| Compound | Space group | Method | Volume [Å3/atom] |
|---|---|---|---|
| AlGaZnSe4 | I-4, No. 82 | LDA | 22.9 |
| SnZrBa2O6 | Fm-3m, No. 225 | PBE | 14.8 |